cubic CsRbKCrF6 (space group F-43m, cubic) by PBEsol+U (remark: doubtful: the cell and its end members may not have kept one structure) -> energy of mixing ΔE_mix (reference states: Cs2KCrF6 and Rb2KCrF6, both in space group Fm-3m) 1.226 meV per atom